B1 sodium fluoride; LDA; compression modulus: 61 GPa; vs lab value: bulk modulus 48 GPa (rocksalt, adiabatic)
NiFe2Mn [#99]; MEAM (force field); compression modulus: 165 GPa
Ca3GeS [Pnma]; PBEsol; compression modulus: 44 GPa
ZnSrF4 [#36]; PET-MAD-S 1.6 (machine-learned potential); compression modulus: 72 GPa
fcc iron [#225]; PBEsol (remark: not the ground state; doubtful); compression modulus: 301 GPa; vs lab value: bulk modulus 127 GPa (fcc, zero-pressure term of linear pressure fit, synchrotron X-ray diffraction)
cubic perovskite lead titanate; PBEsol; compression modulus: 191 GPa; vs lab value: PbTiO3 (tetragonal perovskite, P4mm): bulk modulus 88 GPa (single crystal, Brillouin light scattering)
ordered Cd0.8Hg0.2S [#8]; MACE-MPA-0+D3(BJ) (machine-learned potential); compression modulus: 57 GPa
Ta3Mo3C2N [P3]; SevenNet-l3i5 (machine-learned potential); compression modulus: 248 GPa